formula	space group	method	reciprocal screening length [Å⁻¹]
orthorhombic La₃BiO₇	No. 63	a fit to the RPA's screening (on r²SCAN's bands)	1.37
cubic MgPtF₆	No. 225	a fit to the RPA's screening (on r²SCAN's bands)	1.35
foordite SnNb₂O₆	-	a fit to the RPA's screening (on r²SCAN's bands)	1.36
monoclinic YSbO₄	No. 14	a fit to the RPA's screening (on r²SCAN's bands)	1.43